Computed values

With r2SCAN+rVV10, we obtain for the reaction Si-C + HF → Si-F + H-C of one molecule with one Si-C bond in amorphous silicon oxycarbide with 9% C and no H (modelled as Si42C10O64) (at one 2.05 Å bond picked for a low transition state, with the attacked Si bonded to 2 O and 2 C, and the leaving C to 4 Si at angles of 100°, 101° and 113° to the bond) (remark: this method missed its lab check on reaction energies; the glass is a bond-switching model) an energy of reaction from the separated gas molecule and glass, negative when energetically favored of -1.51 eV.

Calculations on the gas-phase dissociative electron attachment e⁻ + Si(vinyl)F3 → Si(vinyl)F2⁻ + F with CCSD(T)//ωB97X-D3(BJ) (remark: not checked against measurements) yield an Eth (thermochemical, 0 K) of 5.29 eV.

With r2SCAN on r2SCAN+rVV10 geometries, we obtain for an F atom (bonded to Zr of the surface; one of 2 alike) of reacted XeF2 (split into Xe (with no bond to the surface) and 2 × F (on Zr)) on ZrO2(-111) (monoclinic, hydroxylated, bridging OH at 4.5 nm⁻²) (coverage 0.75 per nm²) (remark: other products may be lower) a net Bader charge of the fluorine atom in the ground state of -0.71 e, a F Bader charge (core-hole state, incl. hole charge) of 0.02 e, a Bader electron gain ΔN of the adsorbate in response to core ionization (overestimates the transferred charge) of 0.26 and a highest minus lowest initial-state F 1s core-level shift (CLS) among like atoms of 0.27 eV.

Calculations on a Si dangling bond with three C neighbors and an added F atom near the 4H-SiC(0001)/Al2O3 interface (0.9 Å into the 4H-SiC from interface 1, the Si face, (0001), of 4H-SiC against Al2O3) with HSE06 hybrid DFT (remark: one site in one model; the site was built around H, so may be tight; a lower structure may be missing; not checked against measurements) yield a binding energy of F relative to a free F atom (positive if bound), charge state 0 before and after binding of 6.14 eV, a BE vs. free F atom (EF at 4H-SiC VB edge, positive = bound) of 4.49 eV, a binding energy with respect to free atomic fluorine for a mid-gap Fermi level in 4H-SiC (positive means favourable) of 6.06 eV and a F binding energy Eb (free-atom reference, positive if bound, EF at the 4H-SiC CBM) of 5.53 eV.

With RPBE-D3//r2SCAN+rVV10, we obtain for AlMe2Cl adsorbed on amorphous HfO2 with 6.7 OH per nm² (coverage 0.84 per nm², intact) (remark: not checked against measurements; one small patch, and a learned potential made the glass; counts from the monomer, though the vapour can be largely dimers) an Ead (negative values indicate attraction to the surface) of -1.82 eV.

Calculations on cubic SiC (3C, F-43m) with 6.25% of the silicon atoms replaced by arsenic (3.0×10²¹ cm⁻³) (periodic array of neutral dopants, at the undoped r2SCAN lattice, no spin-orbit coupling) with LAK on r2SCAN geometries (remark: not checked against measurements) yield a ΔEV on doping (host-core aligned) of -0.103 eV, a VBM spectral weight of 99 %, an As contribution to the valence band maximum of 1.3 %, a doping-induced conduction band edge shift (aligned at the host cores) of -0.166 eV, a spectral weight retained by the conduction band edge of 99 % and an As-projected weight of the conduction-band edge of 6.9 %.

With r2SCAN meta-GGA, we obtain for diffusion of the Al interstitial or interstitialcy along the Σ13 (510)[001] symmetric tilt grain boundary in diamond-cubic Si (charge +1) (remark: not checked against measurements; no finite-size charge correction) a migration energy along [001] of 1.42 eV and a migration energy along [1-50] of 1.30 eV.

Calculations on a Si atom (bonded to 3 O at 1.60 to 1.63 Å and 1 Si at 2.33 Å; 0.7 Å into the Si from the interface) in a stack of Si(001)–Si4O5N2 interface with HSE06 hybrid DFT (remark: one small model of the interface) yield a ground-state Si partial charge from intrinsic atomic orbitals of 1.41 e.